Simulation summary

crystal & space group & method & energy of formation [eV/atom] \\
\hline
Li6TiSi & R-3m & r²SCAN & -0.10 \\